Simulation summary

1. CaO3 (Aea2): BEEF-vdW directionally averaged hole effective mass (harmonic mean) 2.131 mₑ
2. SiBiTe3 (P-31m), sheet, 2 layers: DFT-LDA directionally averaged hole effective mass (harmonic mean) 0.500 mₑ